| Formula | Case | Method | Remark | Result |
|---|---|---|---|---|
| Ta solute atom at the [1-10]-axis Σ3 symmetric tilt CSL boundary on the (111) plane of bcc Mo | solute on the Mo site 3.8 Å away from the interface plane, boundary area of 0.69 nm² per solute atom | r2SCAN | this method missed its lab check | segregation energy from a substitutional site in bulk Mo (negative if bound) 0.13 eV |
| 5-layer stack of MoS2 in AbA CaC BcB CaC AbA stacking | stacking listed bottom to top, anions in uppercase | optB86b-vdW | not checked against measurements | valence band maximum relative to the vacuum above -5.567 eV; conduction band minimum relative to the vacuum above -4.590 eV |
| polar orthorhombic HfO2 with Zr substituting for 25% of the cations | zero stress, one Hf24Zr8O64 SQS supercell, best unconstrained minimum-energy path found for switching 32 f.u. | r2SCAN | not checked against measurements | switching barrier 63.9 meV per formula unit |
| amorphous InGaZnO_x (In/Ga/Zn molar ratio 2/1/2) | O atom (bonded to 2 In and 1 Zn; 3.54 Å from the defect) at interstitial H (charge -1; as H on metal; nearest metals Zn at 1.8 Å, In at 1.8 Å, Zn at 3.0 Å, Ga at 3.0 Å and In at 3.0 Å) | r2SCAN | such values missed their lab check; a learned potential made the glass; usually not the lowest form at this charge; includes a lasting rearrangement of the glass | quadrupole coupling C_Q of ¹⁷O 5.97 MHz; field-gradient asymmetry η 0.13 |
| bare Cu(111) slab | N atom (bonded to 2 C and Si, and to Cu of the surface) of intact adsorbed SiMe3(NMe2), surface coverage 1.14 nm⁻² | r2SCAN+rVV10 | - | bond length N-C 1.48 Å; bond length N-Si 1.80 Å; bond length N-Cu (to the surface) 2.32 Å; height above the adsorbate-free surface's top heavy atom 2.6 Å |
| the second intermediate in the aqueous cleavage of the Si-H bond of SiH-H on an edge of a ten-atom cage cut from silicon and capped with H, as on a (100) face (a cluster model of silicon) by OH⁻ | 3 further explicit waters, etchant at 1 mol/L, associative path; at this point: with the bond broken and a new group on the center | ωB97M-V/SMD//B3LYP-D4 | - | intrinsic atomic orbital charge on the central Si 0.73 e; intrinsic atomic orbital charge on the leaving H -0.50 e; Si-O Wiberg bond order (new bond) 0.78 |
| gas-phase ion-pair formation e⁻ + 4-CF3C6H4NH2 → C6H6N⁺ (SMILES Nc1cc[c]cc1) + CF3⁻ + e⁻ | parent molecule: 4-(trifluoromethyl)aniline | PBE0-D3(BJ)//ωB97X-D3(BJ) | not checked against measurements | thermochemical threshold energy at 0 K 10.69 eV |
| Nb on V(100) in pseudomorphic registry | - | r2SCAN+rVV10 | - | biaxial misfit strain (positive if stretched) (against its own bcc (100)) -9.7 %; biaxial misfit strain (positive if stretched) (against fcc (100) at the same volume per atom) 1.4 % |